DFT results

alpha-cristobalite SiO2 (101) surface carrying 4.9 × 10¹⁴ single silanols/cm², band of the O-H stretch of OH bonded to Ru and Si (one mode per cell) at the reacting site after the step O-Ru(C5H5)* + H2O → O-Ru(OH)* + CpH (earlier: RuCp2 binds at O-H and loses Cp as CpH), 1.6 nm² cell by r2SCAN+rVV10 (remark: such values missed their lab check in r2SCAN+rVV10; the product may have lower forms) -> wave number (harmonic) 3691 1/cm, 0→1 transition wavenumber (Morse oscillator estimate) 3495 1/cm, harmonic wavenumber after deuteration (H → D) 2688 1/cm